First-principles data

compound	symmetry	functional	remark	result	experiment
tetragonal CuNiRh₂Te₂	No. 115	r2SCAN	-	mass per unit volume 9.90 g/cm3; E_coh 4.00 eV/atom; DOS at the Fermi level 0.76 per eV per atom	-
FeTiF8	C2/m	r2SCAN+U+rVV10	-	formation energy per atom -2.8 eV/atom	-
AgAuBr4	C2/c	rev-vdW-DF2	-	mass per unit volume 6.15 g/cm3; energy relative to competing phases -30 meV per atom	-
tetragonal GeO₂	-	DD-RSH-CAM with spin-orbit coupling	-	computed DD-RSH-CAM direct–fundamental gap difference E_g,dir − E_g 0.00 eV	-
scheelite-type HfSiO₄	-	DD-r2SCANH with spin-orbit coupling	-	computed bandgap 7.9 eV	HfSiO4 (amorphous): band gap = 6.0 eV
cubic NH₄Br	No. 215	HSE06	-	computed bandgap 5.5 eV	-
KPd4F4	Cmmm	r2SCAN	the magnetic order is undecided	maximum atomic magnetic moment μ_max 0.88 μ_B; volume magnetization μ_0M 0.33 T; magnitude of the spin polarisation P at the Fermi energy 91 %; energy gain of the FM state over the most stable alternative spin configuration 0.0 meV per magnetic atom	-
monoclinic Mg₃TeSeS	No. 4	r2SCAN+rVV10	-	formation energy per atom -1.4 eV/atom	-
triclinic Li₃AuCl₄	No. 2	r2SCAN	-	formation energy per atom -1.6 eV/atom	-
monoclinic Rb₂CeBr₄F₂	No. 12	r2SCAN	-	magnetic moment per atom 0.0 μ_B/atom	-
RbCr5S8	C2/m	HSE06	-	redshift of the HSE06 gap E_g upon FM alignment of the moments 0.28 eV; HSE06 band gap in the ferromagnetic state 1.76 eV	-
NaSbBr6	R-3	r2SCAN	-	formation energy per atom -0.8 eV/atom	-